{"compound": "bare Ge(100) surface with buckled (asymmetric) dimers ordered p(2×2)", "system": "reaction SiH2Cl2 → SiH2Cl* + Cl* (dissociative adsorption), 1.28 nm² simulation cell", "method": "transition-state theory on RPBE//r2SCAN+rVV10", "remark": "r2SCAN+rVV10 missed its lab check on barriers; a barrierless path may exist", "log10 of the rate of crossing the barrier in s⁻¹ (from the gas at 1 Torr, per free site, 100 °C)": -7.8, "log10 of the rate of crossing the barrier in s⁻¹ (from the gas at 1 Torr, per free site, 200 °C)": -6.0, "log10 of the rate of crossing the barrier in s⁻¹ (from the gas at 1 Torr, per free site, 300 °C)": -4.8, "log10 of the rate of crossing the barrier in s⁻¹ (from the gas at 1 Torr, per free site, 400 °C)": -3.9}
{"compound": "α-cristobalite SiO2(101) surface with a single-silanol density of 4.9 nm⁻²", "system": "reaction O-GeH3* + O3 → O-GeH2(OOOH)* (oxidant's insertion; following O-H* + Ge2H6 → O-GeH3* + GeH4; the grafted Ge is bonded to one O of the surface; GeH3 = germyl), 1.63 nm² simulation cell", "method": "transition-state theory on RPBE//r2SCAN+rVV10", "remark": "not checked against measurements; one determinant describes ozone poorly", "log10 of the rate of crossing the barrier in s⁻¹ (from the gas at 1 Torr, per free site, 100 °C)": -3.1, "log10 of the rate of crossing the barrier in s⁻¹ (from the gas at 1 Torr, per free site, 200 °C)": -2.1, "log10 of the rate of crossing the barrier in s⁻¹ (from the gas at 1 Torr, per free site, 300 °C)": -1.5, "log10 of the rate of crossing the barrier in s⁻¹ (from the gas at 1 Torr, per free site, 400 °C)": -1.0}